Computed values

Crystal & Space group & Case & Functional & Remark & Result \\
\hline
Sc$_{5}$SiS$_{5}$ & C2/m, #12 & - & r2SCAN & - & unit-cell edge length a 11.76 Å; unit-cell edge length b 5.248 Å; c-axis length 7.424 Å \\
Sc$_{2}$Pd$_{5}$Al & Pbam, #55 & - & r2SCAN+SOC & - & DOS within ~0.4 eV of E$_{F}$ 0.507 states/eV per atom \\
(100) V$_{2}$MoAu surface & P4/nmm, #129 & d$_{slab}$ = 9.2 Å & HSE06 & doubtful: it includes the strain energy of another functional's geometry & surface energy σ 2.41 J m⁻² \\
CaHg & - & (110) film, about 10 Å thick & LDA & - & calculated energy gap 0.00 eV \\
ZrI$_{2}$ & - & V$_{I}^{0}$ (site 1 of 2) in a sheet, periodic cell with 36 atoms & PBEsol & - & IP 3.89 eV \\
(100) ScPtPdZn surface & I$\bar{4}$m2, #119 & d$_{slab}$ = 8.2 Å & rMS-RPBEl & - & calculated energy gap 0.00 eV \\
(001) CoPd$_{2}$ surface & Immm, #71 & d$_{slab}$ = 4.0 Å & r2SCAN & - & surface energy σ 1.76 J m⁻² \\
ScAgZn$_{2}$ & F$\bar{4}$3m, #216 & Mg$_{Ag}$, on 1 of 8 sublattice sites & r2SCAN+SOC & doubtful: it includes the strain energy of another functional's geometry & substitution energy 0.34 eV \\
LaZn2GaGe & Cmme & Al substituting for Ge, 1 in 6 & PET-OMat-S (machine-learned potential) & - & substitution energy 0.17 eV \\
(110) Y$_{2}$TeSe surface & P4mm, #99 & d$_{slab}$ = 14.5 Å & HSE06 & - & calculated energy gap 0.00 eV \\
SrRuSn$_{3}$ & I4mm, #107 & Pb$_{Sn}$ (6-fold site), on 1 of 15 sublattice sites & PBEsol & doubtful: the cells may differ in a second way, such as a distortion that only some of them made, so their differences needn't come from the stated change & DOS within ~0.4 eV of E$_{F}$ 0.602 states/eV per atom \\
Y$_{4}$InSnC$_{2}$ & P$\bar{6}$m2, #187 & - & PET-OMAD-S (machine-learned potential) & - & bulk modulus K 71 GPa \\
Ba$_{2}$RhNi & R3m, #160 & - & r2SCAN & - & formation energy from the elements -0.18 eV atom⁻¹ \\
ScInN2 & Pmc21 & neutral Sc interstitial, 32-atom cell & TM & - & calculated energy of the lowest unoccupied state relative to the highest occupied state 0.000 eV \\
WMoC2 & Imm2 & Si substituting for C (next to 4 Mo and 2 W), 1 in 16 & r2SCAN+SOC & doubtful: it includes the strain energy of another functional's geometry & substitution energy 3.07 eV \\
LaYCoIn & Cmc2$_{1}$, #36 & - & vdW-DF2 & doubtful: it includes the strain energy of another functional's geometry & ΔH$_{mix}$ relative to La$_{2}$CoIn (Cmcm) and Y$_{2}$CoIn (Cmcm) 17.80 meV/atom \\